## nitrogen substituting for oxygen in amorphous indium gallium zinc oxide (In:Ga:Zn = 2:1:3), O site with d(O–Ga) = 1.87 Å and d(O–Zn) = 1.97, 2.02, 2.20 Å in the defect-free cell, ε_F at CBM, μ = ½E(N2) and ½E(O2)
HISS results
remark: a learned potential made the glass; not checked against measurements, and a related check on crystals missed; one site in one model
formation energy (charge +1): 6.20 eV
formation energy (charge -1): 3.82 eV

## reaction Co(EtCp)* + H* → Co* + EtCpH* on Co(0001), EtCpH: 1-ethylcyclopentadiene
r2SCAN+rVV10//rev-vdW-DF2 results
remark: the same calculation in rev-vdW-DF2 missed its lab check; only an estimate, as no saddle converged
activation barrier from the separately adsorbed reactants: 2.32 eV